1. low-density amorphous InGaZnO₄ (5.24 g/cm³), O atom (of those within 4 Å) whose 1s level changes most at an O vacancy (charge 0): LAK with a full core hole on r2SCAN geometries (remark: such values missed their lab check; a learned potential made the glass; some sites aren't minima in HSE06; some sites include a lasting rearrangement of the glass) O K-edge absorption onset shift relative to the same atom without the defect, maximum over 33 sites 0.64 eV, SD (1σ) of the shift in O K-edge XANES onset energy over 33 sites 0.36 eV, O K-edge XAS onset shift vs. the same atom without the defect (mean of the 4 sites with 1 Ga and 2 Zn nearest neighbors) -0.06 eV, O K-edge XAS onset shift vs. the same atom without the defect (mean of the 3 sites with 1 Ga and 3 Zn nearest neighbors) -0.30 eV, O K-edge XAS onset shift vs. the same atom without the defect (mean of the 5 sites with 1 In and 2 Ga nearest neighbors) -0.17 eV, shift of the O K-edge absorption onset relative to the same atom without the defect, mean over the 8 sites bonded to 1 In, 1 Ga and 1 Zn -0.30 eV
2. gallium zinc oxide (amorphous, 1 Ga per 1 Zn), O atom (neighbours Ga at 1.88 Å (which has 4 O), Ga at 1.92 Å (4 O), Ga at 1.98 Å (4 O); 1.92 Å from the defect) at an O vacancy (charge +2; the missing O was bonded to 2 Ga and 2 Zn; nearest metals Ga at 1.8 Å, Ga at 2.4 Å, Zn at 2.5 Å, Zn at 2.8 Å and Zn at 2.8 Å): r2SCAN with half a core hole (remark: such values missed their lab check; a learned potential made the glass; includes a lasting rearrangement of the glass) change in oxygen K-edge X-ray absorption onset energy from that of the same atom without the defect -0.07 eV, O K-edge absorption centroid shift relative to the same atom without the defect -0.30 eV
3. amorphous In-Zn oxide (In:Zn = 1:2), O atom (neighbours Zn at 2.02 Å (which has 4 O), Zn at 2.06 Å (4 O), Zn at 2.08 Å (4 O), In at 2.13 Å (5 O); 2.32 Å from the defect) at an O vacancy (charge +2; the missing O was bonded to 3 In and 2 Zn; nearest metals Zn at 2.2 Å, In at 2.4 Å, In at 2.4 Å, Zn at 2.4 Å and In at 2.6 Å): LAK with a full core hole on r2SCAN geometries (remark: such values missed their lab check; a learned potential made the glass) change in oxygen K-edge X-ray absorption onset energy from that of the same atom without the defect 0.32 eV, O K-edge absorption centroid shift relative to the same atom without the defect -0.26 eV
4. indium gallium oxide (amorphous, 1 In per 2 Ga), O atom (neighbours Ga at 1.86 Å (which has 4 O), Ga at 1.89 Å (5 O), In at 2.10 Å (5 O); 2.72 Å from the defect) at an O vacancy (charge 0; the missing O was bonded to 2 Ga; nearest metals Ga at 1.6 Å, Ga at 1.7 Å, Ga at 2.6 Å, In at 3.3 Å and In at 3.5 Å): r2SCAN with half a core hole (remark: such values missed their lab check; a learned potential made the glass) change in oxygen K-edge X-ray absorption onset energy from that of the same atom without the defect -0.11 eV, O K-edge absorption centroid shift relative to the same atom without the defect 0.22 eV